Simulation summary

Within DFT (PBEsol), Cu$_{3}$Mg$_{2}$Ba (P4/mmm) is found to have a volume per atom of 18.8 Å3/atom.
Within DFT (PBEsol), Pt$_{7}$Ti (I4/mmm) (biaxial ε$_{∥}$ = -0.5%, (001) plane) is found to have a volume per atom of 14.8 Å3/atom.